{"formula": "Sc5TiN6", "sg": "C2/m", "xc": "r2SCAN", "ρλ product along the least favorable axis [×10⁻¹⁶ Ω m²]": 23.3}
{"formula": "Ge3 La2 Pt4 Ti1", "sg": "P-4m2, #115", "xc": "r2SCAN", "n(La 5d) per atom summed over filled states": 2.2, "normalized first moment of the occupied La 5d projected density of states about E_F [eV]": -2.62, "n(La 4f) per atom summed over filled states": 0.2, "normalized first moment of the occupied La 4f projected density of states about E_F [eV]": -2.15, "n(Ti 3d) per atom summed over filled states": 2.8, "normalized first moment of the occupied Ti 3d projected density of states about E_F [eV]": -2.09}
{"formula": "Ir1 Rh1 Se6", "sg": "P-1, #2", "xc": "HSE06", "calculated band gap [eV]": 0.4}
{"formula": "Al1 Fe1 Y4", "sg": "C2/m, #12", "xc": "r2SCAN", "remark": "metallic, and in good metals electrons carry most of the heat", "bulk modulus divided by modulus of rigidity": 2.61, "longitudinal elastic wave velocity (v_l) [km s⁻¹]": 3.95, "transverse wave speed c_T [km s⁻¹]": 1.99, "average speed of sound [km s⁻¹]": 2.23, "T_D [K]": 223, "minimum lattice contribution to the thermal conductivity [W/(m·K)]": 0.50}
{"formula": "O5 Si1 V1 Zn1", "sg": "P-1, #2", "xc": "r²SCAN+U", "average QTAIM atomic volume of Zn [Å^3]": 10.4, "average QTAIM atomic volume of V [Å^3]": 6.8, "average QTAIM atomic volume of Si [Å^3]": 2.8, "average QTAIM atomic volume of O [Å^3]": 13.4}
{"formula": "Ca5 Ga7 Rh12", "sg": "R-3m, #166", "xc": "r2SCAN", "real part of the dielectric function at 633 nm": -8.7, "ε_2 at 633 nm": 17}
{"formula": "As3 Cu1 Ti2", "sg": "P-4m2, #115", "xc": "r2SCAN", "ρλ product along the least favorable axis [×10⁻¹⁶ Ω m²]": 25.2}
{"formula": "C16H24Br2N4O2S2", "sg": "P-1, #2", "xc": "r²SCAN+rVV10", "shortest H–O bond length [Å]": 0.98, "shortest H–N bond length [Å]": 1.03, "shortest C–H bond length [Å]": 1.08, "shortest C–N bond length [Å]": 1.33, "shortest C–C distance [Å]": 1.35, "shortest C–S bond length [Å]": 1.73}
{"formula": "cesium copper tribromide", "sg": "C2221, #20", "xc": "r²SCAN+U+rVV10", "net spin moment [Bohr magnetons per atom]": 0.0}
{"formula": "Br2 Cu3 F6 Sn1", "sg": "C2/m, #12", "xc": "r²SCAN+U", "n(Cu 3d) per atom summed over filled states": 9.6, "normalized first moment of the occupied Cu 3d projected density of states about E_F [eV]": -2.64, "n(Sn 5s) per atom summed over filled states": 0.5, "normalized first moment of the occupied Sn 5s projected density of states about E_F [eV]": -9.24, "n(Sn 5p) per atom summed over filled states": 0.6, "normalized first moment of the occupied Sn 5p projected density of states about E_F [eV]": -6.65}
{"formula": "NdIr4B4", "sg": "P42/n", "xc": "r2SCAN", "bulk modulus B [GPa]": 247}
{"formula": "Ca2 N2 Ni1 Rh1", "sg": "Pmmm, #47", "xc": "r2SCAN", "remark": "metallic, and in good metals electrons carry most of the heat", "bulk modulus divided by modulus of rigidity": 2.05, "longitudinal elastic wave velocity (v_l) [km s⁻¹]": 6.32, "transverse wave speed c_T [km s⁻¹]": 3.43, "average speed of sound [km s⁻¹]": 3.83, "T_D [K]": 458, "minimum lattice contribution to the thermal conductivity [W/(m·K)]": 1.2}